Computed values

At the r²SCAN level, chlorine in an interstitial position in ferroelectric lithium tantalate (R3c) (remark: the guest may have taken a host atom's site) shows a nearest-neighbour distance dNN of Cl (neighbour: O), charge +3 of 1.63 angstrom, a nearest-neighbour distance dNN of Cl (neighbour: O), charge +2 of 1.67 angstrom and a nearest-neighbour distance dNN of Cl (neighbour: O), charge +1 of 1.76 angstrom. At the HSE06 on r2SCAN geometries level, a Zn atom (bonded to 4 O; 2.40 Å from the defect) at interstitial H (charge +1; as a hydroxyl; nearest metals Zn at 2.4 Å, Zn at 2.5 Å, Zn at 2.5 Å, Zn at 2.6 Å and Zn at 2.7 Å) in amorphous In-Zn oxide (In:Zn = 1:5) (remark: such values missed their lab check; a learned potential made the glass; includes a lasting rearrangement of the glass) shows a ⁶⁷Zn NMR quadrupolar coupling parameter C_Q of -16.9 MHz. According to B2GP-PLYP-D3(BJ)//ωB97X-D3(BJ), gaseous MoMeCl (name: chloro(methyl)molybdenum) (remark: not checked against measurements; spin-contaminated) has an EA_vert of 0.70 eV. According to PBEsol on HSE06 geometries, a vacancy of Ga in zinc-blende GaP (F-43m) (charge -2, spin 1/2, about C3v symmetry, nucleus: Ga with 4 P at 2.36 to 2.37 Å, 5.93 Å from the atom with the most spin, mean of 3 alike) has a ∫(ρ↑ − ρ↓) dV over the atom's Voronoi cell of 0.007 electrons.